Crystal, Space group, Case, Theory, Result
Zn₂STe, P3m1, "(11-20) surface, 4.0 Å thick film", HSE06@PBE, electron affinity 2.63 eV
yttrium gallium oxide Y₃GaO₆, R3, -, GGA-PBE, bulk modulus B 140 GPa